DFT results

At the DFT-PBEsol level, Fe6SiSn (P4/mmm) (+2.4% uniaxial strain along [110]) shows a lattice constant a of 4.007 Å, a lattice constant c of 5.933 Å, a density of 8.403 g/cm³, a mean distance to the nearest neighbour of 2.457 Å, a shortest distance from Fe to its first shell of neighbours of 2.420 Å and a longest distance from Fe to its first shell of neighbours of 2.966 Å. According to rVV10, HfWSe4 (P-3m1) (remark: without LO-TO splitting) has a highest zone-center phonon of 236 cm-1.